DFT results

BEEF-vdW on rev-vdW-DF2 geometries predicts that an ordered monolayer of the phosphonic acid C11H25O3P (R-PO(OH)2 → RPO3H* + ½ H2, R = undecyl) on bare Al(111) surface (surface density 4.15 molecules per nm², 2 in each cell) (remark: this kind of calculation missed its lab check; such changes were mostly too negative; a thicker slab binds a little more weakly) has a ΔΦ of -1.66 eV.
rev-vdW-DF2 gives an ordered monolayer of the thiol C6HF5S (R-SH → RS* + ½ H2, R = pentafluorophenyl) on bare Ni(111) (2.75 molecules per nm², 1 per cell) (remark: this kind of calculation missed its lab check; such changes were mostly too negative; a lower structure may have been missed) a ΔΦ of -0.33 eV.
r2SCAN+rVV10 on rev-vdW-DF2 geometries gives an ordered monolayer of the amine C10H6F17N (R-NH2 → RNH2*, R = 1H,1H,2H,2H-perfluorodecyl) on bare TiN(100) surface (surface density 3.2 molecules per nm², 2 in each cell) (remark: this kind of calculation missed its lab check; such changes were mostly too negative) a ΔΦ of -0.42 eV.
optB88-vdW on rev-vdW-DF2 geometries predicts that an ordered monolayer of the phosphonic acid C18H39O3P (R-PO(OH)2 → RPO3H* + ½ H2, R = octadecyl) on bare Ir(111) surface (surface density 4.49 molecules per nm², 2 in each cell) (remark: this kind of calculation missed its lab check; such changes were mostly too negative; noisy by about 0.05 eV; a proton has passed between the heads, so the equation gives their average form) has a ΔΦ of -2.39 eV.
rev-vdW-DF2 predicts that an ordered monolayer of the phosphonic acid C11H23O3P (R-PO(OH)2 → RPO3H* + H*, R = undec-10-enyl, H* on a surface anion) on bare (101)-oriented anatase TiO₂ substrate (surface density 5.17 molecules per nm², 2 in each cell) (remark: this kind of calculation missed its lab check; such changes were mostly too negative; protons moved, so the layer isn't quite the equation's product) has a work function shift relative to the uncoated surface, from the vacuum potential step in the absence of band bending of -1.16 eV.
r2SCAN+rVV10 on rev-vdW-DF2 geometries predicts that an ordered monolayer of the phosphonic acid C11H23O3P (R-PO(OH)2 → RPO3H* + H*, R = undec-10-enyl, H* on a surface anion) on bare AlN(101̄0) surface (surface density 2.59 molecules per nm², 2 in each cell) (remark: this kind of calculation missed its lab check; such changes were mostly too negative; protons moved, so the layer isn't quite the equation's product) has a work function shift relative to the uncoated surface, from the vacuum potential step in the absence of band bending of 1.04 eV.
rev-vdW-DF2 predicts that an ordered monolayer of the phosphonic acid C11H26NO3P (R-PO(OH)2 → RPO3H* + H*, R = 11-aminoundecyl, H* on a surface anion) on clean rutile SnO₂(110) (surface density 4.66 molecules per nm², 2 in each cell) (remark: this kind of calculation missed its lab check; sensitive to the slab's thickness; such changes were mostly too negative; not every molecule is bonded to the surface; a proton has passed between the heads, so the equation gives their average form) has a work function shift relative to the uncoated surface, from the vacuum potential step in the absence of band bending of -1.77 eV.
optB88-vdW on rev-vdW-DF2 geometries gives an ordered monolayer of the aminosilane C10H17NSi (O-H* + R-SiMe2(NMe2) → O-SiMe2R* + HNMe2, R = phenyl) on hydroxylated α-Al₂O₃(11̄02) (terminal OH: 4.1 per nm², bridging OH: 4.1 per nm²) (surface density 2.05 molecules per nm², 1 in each cell) (remark: this kind of calculation missed its lab check; such changes were mostly too negative) a work function shift relative to the uncoated surface, from the vacuum potential step in the absence of band bending of 0.03 eV.
r2SCAN+rVV10 on rev-vdW-DF2 geometries predicts that an ordered monolayer of the carboxylic acid C13H26O2 (R-COOH → RCOO* + ½ H2, R = dodecyl) on bare Ti(0001) surface (surface density 3.85 molecules per nm², 2 in each cell) (remark: this kind of calculation missed its lab check; r2SCAN+rVV10's magnetism here may be an artefact; such changes were mostly too negative; a carboxylate has bent over, and binds through its carbon too; without spin, though the layer may be magnetic) has a ΔΦ of -1.70 eV.
r2SCAN+rVV10 on rev-vdW-DF2 geometries gives an ordered monolayer of the sulfonic acid C4H10O3S (R-SO3H → RSO3* + H*, R = butyl, H* on a surface anion) on bare tetragonal SrTiO3(001), SrO-ended (surface density 2.2 molecules per nm², 2 in each cell) (remark: this kind of calculation missed its lab check; such changes were mostly too negative) a work function shift relative to the uncoated surface, from the vacuum potential step in the absence of band bending of 1.29 eV.
r2SCAN+rVV10 on rev-vdW-DF2 geometries predicts that an ordered monolayer of the phosphonic acid C11H25O3P (R-PO(OH)2 → RPO3H* + H*, R = undecyl, H* on a surface anion) on bare GaN(101̄0) surface (surface density 2.43 molecules per nm², 2 in each cell) (remark: this kind of calculation missed its lab check; such changes were mostly too negative; protons moved, so the layer isn't quite the equation's product) has a work function shift relative to the uncoated surface, from the vacuum potential step in the absence of band bending of 0.62 eV.
r2SCAN+rVV10 on rev-vdW-DF2 geometries predicts that an ordered monolayer of the sulfonic acid C4H10O3S (R-SO3H → RSO3* + ½ H2, R = butyl) on bare Rh(111) (4.6 molecules per nm², 2 per cell) (remark: this kind of calculation missed its lab check; such changes were mostly too negative) has a ΔΦ of -1.28 eV.
BEEF-vdW on rev-vdW-DF2 geometries gives an ordered monolayer of the carboxylic acid C19H38O2 (R-COOH → RCOO* + ½ H2, R = octadecyl) on bare NiAl(110) surface (surface density 4.33 molecules per nm², 1 in each cell) (remark: this kind of calculation missed its lab check; such changes were mostly too negative) a ΔΦ of -1.71 eV.
optB88-vdW on rev-vdW-DF2 geometries predicts that an ordered monolayer of the sulfonic acid C4H10O3S (R-SO3H → RSO3* + H*, R = butyl, H* on a surface anion) on bare MgO(100) surface (surface density 3.25 molecules per nm², 2 in each cell) (remark: this kind of calculation missed its lab check; such changes were mostly too negative) has a work function shift relative to the uncoated surface, from the vacuum potential step in the absence of band bending of 1.29 eV.
optB88-vdW on rev-vdW-DF2 geometries predicts that an ordered monolayer of the amine C10H6F17N (R-NH2 → RNH2*, R = 1H,1H,2H,2H-perfluorodecyl) on bare Ag(111) surface (surface density 2.32 molecules per nm², 1 in each cell) (remark: this kind of calculation missed its lab check; such changes were mostly too negative; noisy by about 0.05 eV) has a ΔΦ of -0.90 eV.
rev-vdW-DF2 gives an ordered monolayer of the aminosilane C8H21NSi (O-H* + R-SiMe2(NMe2) → O-SiMe2R* + HNMe2, R = butyl) on 4H-SiC(0001), with one OH on each top Si atom (surface density 2.44 molecules per nm², 1 in each cell) (remark: this kind of calculation missed its lab check; on the hexagonally stacked one of this polytype's two terraces; such changes were mostly too negative; the uncoated slab has two close forms, which differ in work function) a work function shift relative to the uncoated surface, from the vacuum potential step in the absence of band bending of -0.26 eV.